{"formula": "MoOI3 adsorbed on Mo(321)", "xc": "optB88-vdW//rev-vdW-DF2", "remark": "the same calculation in rev-vdW-DF2 missed its lab check; a pose with a barely broken bond is lower; some starts fell apart, so it may be short-lived", "adsorption energy E_ads (negative = bound) [eV]": -7.34, "formation energy referenced to solid Mo and gas-phase HI, H2O and H2 [eV]": -8.41}